Computed values

Formula, Symmetry, System, Theory, Remark, Result
Rb2SrSnS4, "I-42m, no. 121", with the lattice vectors of K2SrSnS4, PBEsol+D3, -, computed E_gap 2.27 eV
N, "C222_1, no. 20", at 1 GPa, HSE06+D3, doubtful: two programs disagree under rVV10, average volume per atom 18.2 Å3/atom
YAuO2, "R-3m, no. 166", -, B1WC, -, computed E_gap 3.72 eV
cubic Nb3Sn, -, -, MS2, "doubtful: the average over energy may be far from the value at the Fermi level itself, and can even change the other way", DOS near EF (about ±0.2 eV) 1.472 states/eV per atom
Tl2PtF6, Fm-3m, -, TASK, -, computed minimum direct energy gap 3.360 eV
KRhO2, P63/mmc, -, WC, -, computed E_gap 1.27 eV
Be3Hg2ZnTe6, "P3m1, no. 156", -, r2SCAN, -, mh* (harmonic average over directions) 0.270 m_e
Ca2Au, I4/mmm, on the lattice of Ca2Rh, r2SCAN, -, average Fermi velocity 5.373 10⁵ m/s; Drude plasma energy ħω_p averaged over directions 5.258 eV; unscreened plasma energy in the basal plane 5.242 eV; c-axis unscreened plasma energy 5.291 eV; orientation-averaged ρλ product 12.95 10⁻¹⁶ Ω m²; resistivity–mean free path product in the basal plane 13.07 10⁻¹⁶ Ω m²